Computed values

Formula & Space group & Theory & Heat of formation [eV per atom] \\
\hline
Mn$_8$Ir$_2$Pt$_7$Ga$_2$ & I4mm, tetragonal & r²SCAN & -0.6 \\